Simulation summary

Task: estimate the PW6B95-D3(BJ)//ωB97X-D3(BJ) result for the protolysis reaction Zn(C<sub>2</sub>H<sub>5</sub>)<sub>2</sub>(g) + CH<sub>3</sub>CH(CH<sub>3</sub>)OH(g) → Zn(CH<sub>3</sub>CH(CH<sub>3</sub>)O)(C<sub>2</sub>H<sub>5</sub>)(g) + C<sub>2</sub>H<sub>6</sub>(g) (remark: the same calculation in ωB97M-V missed its lab check on activation energies).
Answer: activation enthalpy at 298 K relative to the separated reactants on the singlet surface 58.2 kJ/mol

Q: What does PW6B95-D3(BJ)//ωB97X-D3(BJ) give for the gas-phase oxidative addition Rh(EtCp) + NH3 → RhH(EtCp)(NH2) (remark: the same calculation in ωB97M-V missed its lab check on activation energies)?
A: The ΔH‡ (298 K, triplet path, vs. separated reactants) is 17.4 kJ/mol.